Computed values

Task: estimate the PET-OMat-S (machine-learned potential) result for rhombohedral RbLaSSe (space group R3m, no. 160) (remark: without LO-TO splitting).
Answer: highest optical phonon frequency at Γ 209 cm^-1

Task: estimate the r²SCAN result for orthorhombic Ba₂SrO₃ (space group Immm, no. 71) (-3% [010] uniaxial strain) (remark: without LO-TO splitting).
Answer: highest optical phonon frequency at Γ 314 cm^-1

Q: What does rVV10 give for monoclinic YBr₃ (space group C2/m, no. 12) (remark: without LO-TO splitting)?
A: The highest optical phonon frequency at Γ is 211 cm^-1.

Q: What does SevenNet-0 (machine-learned potential) give for orthorhombic MoSi₂C₃ (space group Imm2, no. 44) (remark: without LO-TO splitting)?
A: The highest optical phonon frequency at Γ is 666 cm^-1.

Task: estimate the r²SCAN result for Cu2Al2S3Te (space group C2) (+2.25% biaxial strain in the (100) plane, other dimensions held) (remark: without LO-TO splitting).
Answer: highest optical phonon frequency at Γ 399 cm^-1

Task: estimate the r²SCAN result for tetragonal BeTlAlSe₄ (space group I-4, no. 82) (remark: without LO-TO splitting).
Answer: highest optical phonon frequency at Γ 472 cm^-1

Task: estimate the PET-OMat-S (machine-learned potential) result for KLaSe2 (space group R-3m) (remark: without LO-TO splitting).
Answer: highest optical phonon frequency at Γ 163 cm^-1

Task: estimate the rev-vdW-DF2 result for tetragonal GeS₂ (space group I-42d, no. 122) (biaxial ε_∥ = -1.2%, (110) plane) (remark: doubtful: it relaxed to a cell whose proportions differ from the given one's by over 8%; without LO-TO splitting).
Answer: highest optical phonon frequency at Γ 384 cm^-1